First-principles data

* bcc Nb, (0 0 1) slab, thickness t = 9.8 Å: LDA WF 3.9 eV; vs measured: work function 4.02 eV (bcc, single crystal, (001) face)
* cubic Mg₂CdPr (Fm3̄m): PBEsol (remark: doubtful: it includes the strain energy of another functional's geometry) formation energy referenced to the Fm3̄m phases of Mg₃Pr and Cd₃Pr 16.84 meV atom⁻¹